NiAs-type SnCu(10-10) [P6_3/mmc] (10.6 Å slab) was studied in GGA-PBE, where its mean density of states in a window of roughly ±0.2 eV centred on E_F equals 0.457 states/eV per atom.

MnP-type nickel monosilicide(100) [Pnma] (10.2 Å slab) was studied in GGA-PBEsol, where its mean density of states in a window of roughly ±0.2 eV centred on E_F equals 0.413 states/eV per atom.